[DFT-HSE06] α-quartz silicon(IV) oxide (P3_221), Li–Mg complex (Li_i–Mg_Si): binding energy of the complex (positive means attraction) for EF at midgap = 2.75 eV